{"compound": "wurtzite GaN", "system": "Li–Fe defect pair (LiGa–FeGa), charge -1, spin 3, about Cs symmetry, nucleus: Fe with 4 N at 1.88 to 2.00 Å, part of the defect and with the most spin", "method": "r2SCAN on HSE06 geometries", "remark": "transition-metal guests' couplings missed their lab check; a state with opposed spins is lower; not HSE06's ground state; the orbital term is left out, and may be large", "isotropic ⁵⁷Fe hyperfine coupling a [MHz]": -8.41, "axial ⁵⁷Fe hyperfine coupling b (A∥ = a + 2b) [MHz]": -0.15}
{"compound": "ordered Hf0.5Zr0.5O2", "space_group": "Pc, no. 7", "system": "zirconium–oxygen divacancy (VZr–VO), at an O site coordinated by 1 Hf and 2 Zr (mean distance 2.11 Å), magnetic moment 1 μB in charge state -1 and 0 μB in charge state -2", "method": "HISS", "remark": "one charge is never the lowest (negative U); such values missed their lab check", "vertical emission energy if radiative (electron capture at charge -1) [eV]": 2.93, "vertical photoionization energy (electron release from charge -2) [eV]": 6.07}
{"compound": "Pd2Si", "space_group": "P-62m, no. 189", "system": "Zn solute, rich limits from the elemental reference phases or the onset of spontaneous vacancy formation, neglecting secondary compound phases", "method": "DFT-r2SCAN", "remark": "not checked against measurements; this route is in doubt", "equilibrium activation energy of diffusion as an interstitial, from its most stable site (Pd-rich) [eV]": 4.91, "equilibrium activation energy of diffusion as an interstitial, from its most stable site (Si-rich) [eV]": 3.51}
{"compound": "Ge(111), with one H on each top Ge atom", "system": "etch step (*Ge)3Ge(OCH3) + H2O(g) → (*Ge)2Ge(OCH3)(OH) + *GeH (H2O breaking the Ge-Ge back bond), 1.25 nm² cell", "method": "HSE06-D3(BJ)//r2SCAN+rVV10", "remark": "not checked against measurements", "adsorption energy before reaction (negative if bound) [eV]": -0.34, "reaction energy (from the separated reactants to the product) [eV]": 0.90}
{"compound": "m-ZrO2", "system": "Ti–La defect pair (TiZr–LaZr), charge -2, spin 1/2, about C1 symmetry, nucleus: O with 3 Zr at 2.14 to 2.25 Å and 1 Ti at 2.17 Å, 2.17 Å from the atom with the most spin", "method": "r2SCAN on HSE06 geometries", "quadrupole coupling eQVzz/h of ¹⁷O [MHz]": -0.45, "net spin on the atom (in its Voronoi cell) [electrons]": 0.021}
{"compound": "wurtzite ZnO", "space_group": "P63mc", "system": "As on Zn's site, net spin 0 μB at charge +3 and 1 μB at charge +2", "method": "HSE06 + one-dimensional multiphonon theory", "remark": "one charge is never the lowest (negative U); other routes probably dominate; the repulsion is overstated; such values missed their lab check badly, and real capture can be far faster", "direct multiphonon capture cross-section at 300 K (hole capture at charge +2) [cm²]": 2.8e-24, "direct multiphonon capture cross-section at 450 K (hole capture at charge +2) [cm²]": 2.2e-23, "direct multiphonon capture coefficient at 300 K (hole capture at charge +2) [cm³/s]": 2.5e-17, "activation energy of the capture cross-section near 300 K (hole capture at charge +2) [eV]": 0.14}
{"compound": "tetragonal GeO2", "system": "H–N defect pair (H_i–N_O), charge 0, Cs symmetry, atom: the defect's N, with 1 H and 3 Ge as neighbours", "method": "DFT-r2SCAN", "single-atom (Einstein) wavenumber (stiffest axis, with all other atoms held) [cm-1]": 979, "single-atom (Einstein) wavenumber (middle axis, with all other atoms held) [cm-1]": 798, "single-atom (Einstein) wavenumber (softest axis, with all other atoms held) [cm-1]": 695}
{"compound": "CH3CH2CH3* → CH3CH2CH2* + H* step on the (101) face of Al/Cu-terminated θ-CuAl2", "method": "RPBE//rev-vdW-DF2", "remark": "the reactant is unbound in this method, so this means little", "activation barrier from the adsorbed reactant [eV]": 1.86}
{"compound": "bixbyite In2O3", "space_group": "Ia-3, no. 206", "system": "Ga–C defect pair (GaIn–CO), charge +4, C1 symmetry, local vibrational mode: the highest of 3 found about its light atoms, an asymmetric O-C-O stretch", "method": "DFT-r2SCAN", "remark": "the defect has a further local mode, which wasn't calculated", "share of the mode's kinetic energy (on the defect's C)": 0.68, "share of the mode's kinetic energy (on an O 1.27 Å from the defect's C, the higher in share of 2 such)": 0.22, "share of the mode's kinetic energy (on an O 1.27 Å from the defect's C, the lower in share of 2 such)": 0.10, "angle of the motion from a ⟨110⟩ direction (for the defect's C) [degrees]": 11}
{"compound": "clean monoclinic HfO2(-111) surface", "system": "surface Hf atom (bonded to 6 O, and to N of the adsorbate; 0.8 Å below the adsorbate-free surface's top heavy atom) beside intact adsorbed SiH3(NiPr2), 0.76 nm⁻² coverage", "method": "PBEsol ΔSCF on r2SCAN+rVV10 geometries", "remark": "its lab check passed, but had no case like this; at best metastable, as a reacted form is lower; less sure for a transition metal in a compound", "core-level Hf 4f7/2 binding-energy shift (relative to the substrate's own line) [eV]": -0.05}
{"compound": "Ni", "space_group": "Fm-3m, no. 225", "system": "[011] step on the (100) surface, obtained from the unreconstructed stepped (7 -1 1) surface with single-layer steps and 8.6 Å terraces", "method": "LDA on rescaled PBEsol geometries", "remark": "the same calculation in r2SCAN+rVV10 missed its lab check", "step formation energy per period [meV]": 218, "step formation energy per length [meV/Å]": 90.1}
{"compound": "a Ge dangling bond (backed by two Ge and one O) with Sb in place of the Ge near the interface of Al2O3 on Ge(001)", "system": "0.8 Å into the Ge from interface 1, the upper (001) face of Ge against Al2O3", "method": "DFT-HSE06", "remark": "one site in one model; one charge is only metastable; this method missed its lab check", "transition level above valence band of Ge (-1/-2) [eV]": 0.70}